Calculated properties

At the DFT-r2SCAN level, Ag2Al2Zn [C2/c, monoclinic] shows an elastic constant C44 of 51.1 GPa, an elastic constant C55 of 36.7 GPa, an elastic constant C66 of 40.2 GPa, an elastic constant C15 of 16.9 GPa, an elastic constant C25 of -4.7 GPa and an elastic constant C35 of 11.1 GPa. According to r2SCAN+U+rVV10, Bi2F8Ni [C2/m, monoclinic] has an elastic constant C46 of -2.8 GPa.